Task: estimate the r2SCAN + spin-orbit coupling result for K$_{4}$HfO$_{4}$ (P-1).
Answer: spin splitting of the valence band 0.00 meV, valence-band spin-splitting coefficient α 0.00 eV Å, spin-splitting energy ΔE (CB) 0.00 meV and k-linear conduction-band spin-splitting coefficient 0.00 eV Å

Q: What does r2SCAN + spin-orbit coupling give for Rb$_{2}$CdBr$_{4}$ (P2$_{1}$/m)?
A: The spin splitting of the valence band is 0.00 meV, the valence-band spin-splitting coefficient α is 0.00 eV Å, the spin-splitting energy ΔE (CB) is 0.00 meV and the k-linear conduction-band spin-splitting coefficient is 0.00 eV Å.

Task: estimate the r2SCAN + spin-orbit coupling result for Ba$_{2}$IrH$_{5}$ (I4mm).
Answer: spin splitting of the valence band 43 meV and spin-splitting energy ΔE (CB) 0.00 meV

Q: What does r2SCAN + spin-orbit coupling give for AgTaP$_{2}$O$_{6}$(P$_{2}$O$_{7}$) (P2$_{1}$2$_{1}$2$_{1}$)?
A: The spin splitting of the valence band is 3 meV, the spin-splitting energy ΔE (CB) is 20 meV and the k-linear conduction-band spin-splitting coefficient is 0.16 eV Å.